{"compound": "Cr1 Ni2", "space_group": "No. 139", "method": "DFT (PBEsol)", "volume per atom [Å³/atom]": 10.5}